First-principles data

LiNbO3-type zinc metagermanate was studied in r2SCAN, where its formation energy equals -1.7 eV per atom.
tetragonal Cu2 Nb1 Ti3 (P4/mmm) was studied in PET-OMat-S (machine-learned potential), where its formation energy equals 0.0 eV per atom.
Within AM05, cubic Cd1 Ni1 Pt1 Zr1 (F-43m) (remark: doubtful: it includes the strain energy of another functional's geometry) is found to have a formation energy of -0.5 eV per atom.
Within HSE06, trigonal Cl1 Cu1 I1 Na1 (P3m1) is found to have a formation energy of -1.1 eV per atom.
Within PBEsol, cubic platinum digermanide (Fm-3m) is found to have a formation energy of -0.4 eV per atom.
orthorhombic Al2 Ta1 (Pnma) was studied in r2SCAN, where its formation energy equals -0.3 eV per atom.
Within RPA@r2SCAN, NaCl-type tin(II) telluride is found to have a formation energy of -0.3 eV per atom. Experiment gives it a formation enthalpy of -0.318 eV/atom (298 K).
Within r2SCAN, CuAgAl2O4 (R-3m) (2 + 2 superlattice) is found to have a formation energy of -2.3 eV per atom.
orthorhombic Ca2 In1 Ir1 Pd1 (Pmmn) (2:2 superlattice) was studied in PBEsol, where its formation energy equals -0.6 eV per atom.
Within PET-MAD-S 1.6 (machine-learned potential), tetragonal Bi2 In1 Sr1 (P4/mmm) is found to have a formation energy of -0.5 eV per atom.
Within PBEsol, Mg5Y (Cmmm) is found to have a formation energy of 0.0 eV per atom.
Within RPA@r2SCAN, BaAuSi (P-6m2) is found to have a formation energy of -0.6 eV per atom.